At the r2SCAN level, a freestanding 0.62-nm-thick (111)-oriented thin film of Cu (Fm-3m, no. 225) (slab of 3 atomic layers, ordered H adlayer (9 atoms/nm²) on the top surface) (remark: this method missed its lab check on elements' work functions) shows a mean work function φ (upper and lower surfaces) of 4.83 eV.

According to r2SCAN+rVV10, a pseudomorphic Cu film on Fe(100) (1 ML thick) has an electron work function of 4.63 eV, a minimum interatomic distance between the first monolayer and substrate Fe of 2.48 Å, a Bader charge per atom in the first layer of -0.19 e, a magnitude of the Hirshfeld spin moment per top-layer atom of 0.05 μ_B and a surface d-band center vs. E_F, top layer of -2.65 eV.

At the RPBE on rescaled r2SCAN geometries level, a free-standing 1.24 nm thick (111) film of TiSi2 (Fddd) (with a the shortest axis and c the longest, 20 atomic layers, both faces Si-terminated and cut 0.28 Å above the next Si layer) (remark: this method missed its lab check on elements' work functions; partly reconstructed from the ideal cut) shows a Φ of 4.86 eV.

At the PBEsol on rescaled r2SCAN geometries level, a freestanding 0.46-nm-thick (111)-oriented thin film of Al (Fm-3m, no. 225) (2 monolayers) (remark: this method missed its lab check on elements' work functions) shows a Φ of 4.22 eV.

At the rev-vdW-DF2//r2SCAN+rVV10 level, initially bare Pt(110), after adsorbing 6.9 Cl per nm² (0.87 nm² cell) (remark: its electronic state is in doubt; r2SCAN+rVV10 missed its lab check on level shifts; r2SCAN+rVV10's magnetism here may be an artefact) shows a WF of 6.29 eV and a Φ(modified) − Φ(unmodified) of 0.72 eV.

At the rev-vdW-DF2 level, NH2 overlayer on θ-CuAl2(001) with Al termination (1.46 nm² surface supercell) (remark: the surface itself rearranges; at best metastable in rev-vdW-DF2; lies above a mixture of thinner and denser layers in rev-vdW-DF2; may be far too high, as forms that rebuild the surface were set aside) shows an eΦ at an adsorbate coverage of 12.3 per nm² of 2.45 eV, a mean Bader charge per adsorbate at 12.3 per nm² of -0.85 e, an eΦ at an adsorbate coverage of 13.7 per nm² of 2.42 eV and a mean Bader charge per adsorbate at 13.7 per nm² of -0.86 e.

At the PBEsol on rescaled r2SCAN geometries level, an isolated [100] nanowire with a diameter of 1.04 nm, made of CoSi2 (cobalt silicide) (Fm-3m, no. 225) (36 atoms per unit cell, composition Co12Si24) (remark: this method missed its lab check on elements' work functions) shows a Φ of 4.59 eV.

According to rev-vdW-DF2, layer of O adatoms on the (110) surface of W (1.14 nm² surface supercell) (remark: the surface itself rearranges; at best metastable in rev-vdW-DF2) has an eΦ at an adsorbate coverage of 19.3 per nm² of 6.69 eV and a mean Bader charge per adsorbate at 19.3 per nm² of -1.02 e.

At the RPBE on rescaled r2SCAN geometries level, a freestanding 1.05-nm-thick (110)-oriented thin film of intermetallic RuAl (Pm-3m, no. 221) (5 monolayers) (remark: this method missed its lab check on elements' work functions) shows a Φ of 4.60 eV.

At the rev-vdW-DF2 level, the NO adlayer on the Mo/Si-terminated (110) surface of tetragonal MoSi2 (1.25 nm² surface supercell) (remark: at best metastable in rev-vdW-DF2; lies above a mixture of thinner and denser layers in rev-vdW-DF2) shows an eΦ at an adsorbate coverage of 11.2 per nm² of 5.78 eV and a mean Bader charge per adsorbate at 11.2 per nm² of -0.71 e.

According to rev-vdW-DF2, (CH3)3CN/Mo(111) (1.2 nm² surface supercell) (remark: a forced packing, past saturation) has an eΦ at an adsorbate coverage of 5.0 per nm² of 2.99 eV and a mean Bader charge per adsorbate at 5.0 per nm² of -0.89 e.

At the r2SCAN+rVV10 level, a pseudomorphic Cu film on Co(0001) (3 ML) shows an electron work function of 5.02 eV, a minimum interatomic distance between the first monolayer and substrate Co of 2.54 Å, a Bader charge per atom in the first layer of -0.03 e, a magnitude of the Hirshfeld spin moment per top-layer atom of 0.01 μ_B and a surface d-band center vs. E_F, top layer of -2.70 eV.

At the r2SCAN level, an isolated [2-1-10] nanowire with a diameter of 0.75 nm, made of TaN (tantalum nitride) (P-6m2, no. 187) (12 atoms per unit cell, composition Ta6N6) (remark: this method missed its lab check on elements' work functions; magnetic here, unlike the bulk, perhaps spuriously) shows a Φ of 4.58 eV.

According to rev-vdW-DF2, cod/Ru(0001) (1.02 nm² cell, cod: 1,5-cyclooctadiene) has an eΦ at an adsorbate coverage of 1.0 per nm² of 3.90 eV, a mean Bader charge per adsorbate at 1.0 per nm² of -0.56 e, an eΦ at an adsorbate coverage of 2.0 per nm² of 3.60 eV, a mean Bader charge per adsorbate at 2.0 per nm² of -0.48 e, an eΦ at an adsorbate coverage of 2.9 per nm² of 3.43 eV and a mean Bader charge per adsorbate at 2.9 per nm² of -0.46 e.

According to rev-vdW-DF2, AlCl/Ir(111) (1.03 nm² surface supercell) has an eΦ at an adsorbate coverage of 1.0 per nm² of 5.93 eV, a mean Bader charge per adsorbate at 1.0 per nm² of 1.27 e, an eΦ at an adsorbate coverage of 7.8 per nm² of 5.10 eV, a mean Bader charge per adsorbate at 7.8 per nm² of 1.27 e, an eΦ at an adsorbate coverage of 8.7 per nm² of 5.27 eV and a mean Bader charge per adsorbate at 8.7 per nm² of 1.26 e.

At the rev-vdW-DF2 level, an adlayer of Cp on Si-terminated tetragonal WSi2(112) (1.66 nm² surface supercell) shows an eΦ at an adsorbate coverage of 0.6 per nm² of 4.36 eV, a mean Bader charge per adsorbate at 0.6 per nm² of -1.58 e, an eΦ at an adsorbate coverage of 1.2 per nm² of 4.14 eV, a mean Bader charge per adsorbate at 1.2 per nm² of -1.62 e, an eΦ at an adsorbate coverage of 1.8 per nm² of 4.16 eV and a mean Bader charge per adsorbate at 1.8 per nm² of -1.63 e.